Simulation summary

At the transition-state theory on HSE06-D3(BJ)//r2SCAN+rVV10 level, the reaction HfCl4 → HfCl3* + Cl* at a full inhibitor layer of 1-hexyne (bound by BuCCH + OH* → C6H9* + H2O; 5.0 per nm²), less one molecule per cell, on a-HfO2 (6.7 OH/nm²) (1.19 nm² cell, gas at 10 Pa) (remark: not checked against measurements; from a constrained structure, not a true saddle; one patch of a glass that a learned potential made; the product can fall back, so it assumes a further step that takes 1 s; the top may be a constrained point on the way into the layer; with estimated vibrations) shows a log10 of the net rate per site in s⁻¹, ignoring competing reactions (150 °C) of 2.3, a log10 of the net rate per site in s⁻¹, ignoring competing reactions (250 °C) of 1.4 and a log10 of the net rate per site in s⁻¹, ignoring competing reactions (350 °C) of -0.8.

At the transition-state theory on optB88-vdW//r2SCAN+rVV10 level, the reaction [C4H9S]* + Ru(EtCp)(NC4H4) → EtCp* + [C4H9S]Ru(NC4H4) (Ru(EtCp)(NC4H4) = (ethylcyclopentadienyl)(pyrrolyl)ruthenium) at a full inhibitor layer of butanethiol (bound by BuSH → C4H9S* + ½ H2; 5.6 per nm²) on bare TiN(100) slab (1.78 nm² cell, gas at 10 Pa) (remark: not checked against measurements; from a constrained structure, not a true saddle; its electronic state is in doubt; the final products' energy is unknown; the reference layer relaxed to a lower form; with estimated vibrations) shows a log10 of the net rate per site in s⁻¹, ignoring competing reactions (150 °C) of -96.6, a log10 of the net rate per site in s⁻¹, ignoring competing reactions (250 °C) of -78.3 and a log10 of the net rate per site in s⁻¹, ignoring competing reactions (350 °C) of -65.9.

According to transition-state theory on rev-vdW-DF2//r2SCAN+rVV10, the reaction [C8H20NSi]* + Ru(EtCp)2 → EtCp* + [C8H20NSi]Ru(EtCp)* (Ru(EtCp)2 = bis(ethylcyclopentadienyl)ruthenium) at a full inhibitor layer of butyl(dimethylamino)dimethylsilane (bound by SiMe2(nBu)(NMe2) → SiC8H20N* + ½ H2; 1.3 per nm²), less one molecule per cell, on bare (111) face of copper (1.48 nm² cell, gas at 10 Pa) (remark: not checked against measurements; from a constrained structure, not a true saddle; the final products' energy is unknown; with estimated vibrations) has a log10 of the net rate per site in s⁻¹, ignoring competing reactions (150 °C) of -43.9, a log10 of the net rate per site in s⁻¹, ignoring competing reactions (250 °C) of -35.6 and a log10 of the net rate per site in s⁻¹, ignoring competing reactions (350 °C) of -30.0.

At the transition-state theory on optB88-vdW//r2SCAN+rVV10 level, the reaction Ru(acac)3 → Ru(acac)2* + acac* (Ru(acac)3 = tris(acetylacetonato)ruthenium) at a full inhibitor layer of (dimethylamino)trimethylsilane (bound by SiMe3(NMe2) → SiC5H14N* + ½ H2; 1.9 per nm²) on bare Ru(0001) (1.57 nm² cell, gas at 10 Pa) (remark: not checked against measurements; from a constrained structure, not a true saddle; the final products' energy is unknown; the inhibitors move aside, over an unknown barrier; with estimated vibrations) shows a log10 of the net rate per site in s⁻¹, ignoring competing reactions (150 °C) of -39.0, a log10 of the net rate per site in s⁻¹, ignoring competing reactions (250 °C) of -33.0 and a log10 of the net rate per site in s⁻¹, ignoring competing reactions (350 °C) of -28.8.